Simulation summary

Formula; Symmetry; System; Functional; Remark; low-frequency dielectric constant; measured
pyrochlore Ta₂Ca₂O₇; -; -; DFT-r2SCAN; doubtful: two programs disagree under PBEsol; 61.3; Ta2Ca2O7 (monoclinic weberite polytype): static permittivity 22.6 (ceramic, microwave frequency, corrected for porosity)
GaAlSc₂N₄; C2/m; +2.4% biaxial strain parallel to (001), zero out-of-plane strain; DFT-r2SCAN; -; 48.8; -
Au₂KRbC₄; P4̄m2; -; DFT (LDA); -; 9.1; -
foordite (Nb₂SnO₆); -; -3.6% axial strain in the [100] direction; DFT-PBEsol; -; 60.8; -
YCsS₂; R3̄m; -; DFT-r2SCAN; -; 11.6; -
Mg2SnSe4; I-42m; on the lattice of Mg2GeSe4; DFT-r2SCAN; -; 7.7; -
Mg₂SiTe₄; I4̄2m; -; DFT-PBEsol; -; 9.2; -
BaKSb; F4̄3m; -; DFT-r2SCAN; -; 9.0; -
KGeO6I; P312; +2.4% uniaxial strain along [1-100], other dimensions held; DFT-r2SCAN; -; 7.2; -
LaAlGa2O6; R-3; -; DFT-PBEsol; -; 15.2; -
SnZrO₄; Cmmm; -; DFT-PBEsol; -; 19.9; -
Al₂GaScO₆; R3m; -; DFT-PBEsol; -; 16.9; -